DFT results

* CuTaF6 [C2/m]: r2SCAN+rVV10 (remark: doubtful) hole mass (harmonic mean over directions) 2.344 m_e
* Ca6HfS8 [Fm-3m]: PBEsol hole mass (harmonic mean over directions) 0.601 m_e, shear modulus (Hill average) 36.61 GPa, Young's modulus (Hill average) 89.90 GPa, elastic constant C11 119.9 GPa, elastic constant C12 22.58 GPa
* SrLa2SnO6 [R3]: r2SCAN hole mass (harmonic mean over directions) 1.665 m_e
* RbLaSe2 [R-3m]: PBEsol+D3 hole mass (harmonic mean over directions) 0.584 m_e, shear modulus (Hill average) 20.98 GPa, Young's modulus (Hill average) 52.89 GPa, elastic constant C11 68.00 GPa, elastic constant C12 20.40 GPa